Formula  Symmetry  Functional  Electron effective mass m* [mₑ]
TeSO4  Ima2  BEEF-vdW  0.73
Na2LiBa3SbBi2  Amm2, No. 38  PBEsol  0.27